Simulation summary

| Compound | Symmetry | Case | Method | Formation energy [eV per atom] |
|---|---|---|---|---|
| W2AlRbO8 | P-3m1, No. 164 | - | DFT (r2SCAN) | -2.6 |
| SrGe2 | P-3m1, No. 164 | - | DFT (r2SCAN) | -0.6 |
| GdNaSiS4 | P212121, No. 19 | - | DFT (r2SCAN) | -1.5 |
| Cr4Na3O8 | R-3m, No. 166 | - | DFT (r2SCAN) | -2.2 |
| NaLu2PS2 | P-3m1 | - | DFT (r2SCAN) | -2.0 |
| CuCrS3O12 | R-3, No. 148 | - | DFT (r2SCAN) | -1.4 |
| CaHfTa2N5 | Cmcm | no spin | DFT (PBE) | -1.3 |
| AlLiSe2 | Pna21, No. 33 | - | DFT (r2SCAN) | -1.3 |